Simulation summary

With r2SCAN+rVV10//rev-vdW-DF2, we obtain for CHCHCCH on the Si-terminated IrSi(011) surface (axes b < a < c) (remark: the same calculation in rev-vdW-DF2 missed its lab check) a formation energy referenced to gas-phase CH₄ and H₂ of 4.91 eV.

Calculations on a rhodium-on-tungsten substitution in 2H-WSe₂ with hybrid DFT (HSE06) yield a most positive thermodynamically stable charge state of 1 e.

With r2SCAN+rVV10, we obtain for Ru(EtCp)2 adsorbed on W(110), with half a layer of O in threefold hollows (2×1) (coverage 0.88 per nm², intact) a total Bader charge summed over the adsorbate atoms, net of nuclear charge of 0.08 e and a ΔWF on adsorption of -0.74 eV.

With rev-vdW-DF2, we obtain for Ir(CH₂CHCHCH₂)* + O* → Ir* + CH₂CHCH(CH₂)O* on Ir(111) (remark: the saddle is only one stage's, and another may be higher; a much lower path may exist; DFT didn't follow the whole path) an Ir-C bond length in the transition state (breaking bond) of 2.10 angstrom, a dTS(C-O), forming bond of 2.03 angstrom, an imaginary frequency of the transition state (magnitude, rigid slab) of 265 1/cm, a transition-state net Bader charge of the adsorbate of -0.30 e and a ZPE difference between transition state and initial state of -0.05 eV.